DFT results

| crystal | theory | remark | nearest Cu neighbor distance in the transition-state geometry of the most favorable hop [Å] | Δz from the clean surface's topmost atom, at the saddle point of the hop with the lowest activation energy [Å] | Bader charge at the saddle point of the lowest-barrier hop [e] | abs(μ_spin) on the adatom (Hirshfeld, easiest-hop saddle) [μ_B] |
|---|---|---|---|---|---|---|
| single Ru adatom on Cu(111) with Ni in a quarter of its top layer | r2SCAN+rVV10 | the added element's arrangement is assumed | 2.42 | 1.86 | 0.14 | 2.67 |